First-principles data

## 5-layer stack of BN in Ab Ba Ac Ca Ac stacking, registry given bottom first, anions in caps
r2SCAN+rVV10 results
remark: not checked against measurements
difference in mean electrostatic potential at the atomic sites (layer 2 minus layer 1, counted from the bottom): 27.0 mV
number of electrons transferred per unit area from layer 1 to layer 2 above it: -0.15 ×10¹² cm⁻²
difference in mean electrostatic potential at the atomic sites (layer 3 minus layer 2, counted from the bottom): 122.5 mV
number of electrons transferred per unit area from layer 2 to layer 3 above it: -3.25 ×10¹² cm⁻²
difference in mean electrostatic potential at the atomic sites (layer 4 minus layer 3, counted from the bottom): 1.9 mV
number of electrons transferred per unit area from layer 3 to layer 4 above it: 0.01 ×10¹² cm⁻²

## a stack of α-In2Se3 (fourfold side up), α-In2Se3 (fourfold side down) and α-In2Se3 (fourfold side down) (bottom to top) in AcBbA BcCaB CaAbC stacking, sites lettered from the bottom, anions in capitals
rev-vdW-DF2 with spin-orbit coupling results
remark: not checked against measurements; rough, as the gap is nearly or fully closed
difference in mean electrostatic potential at the atomic sites (layer 2 minus layer 1, counted from the bottom): 149.4 mV
difference in mean electrostatic potential at the atomic sites (layer 3 minus layer 2, counted from the bottom): -787.0 mV